DFT results

U₃PbRb₄S₁₂ (Im-3m) by r2SCAN shifted to the HSE06 gap with spin–orbit coupling → α_dir(589 nm) 27 per μm, ideal solar conversion efficiency of a 0.5 micron thick PV cell without phonon-assisted absorption 30.8 %
IrAmNaH₆ (F-43m) by r2SCAN shifted to the HSE06 gap → α_dir(589 nm) 19 per μm, ideal solar conversion efficiency of a 0.5 micron thick PV cell without phonon-assisted absorption 32.8 %
MnBi₂S₄ (Fd-3m) by r2SCAN+rVV10 shifted to the HSE06 gap → α_dir(589 nm) 0.00 per μm, ideal solar conversion efficiency of a 0.5 micron thick PV cell without phonon-assisted absorption 7.8 %
CuBiFr₂Br₆ (Fm-3m) by r2SCAN shifted to the HSE06 gap with spin–orbit coupling → α_dir(589 nm) 0.00 per μm, ideal solar conversion efficiency of a 0.5 micron thick PV cell without phonon-assisted absorption 11.3 %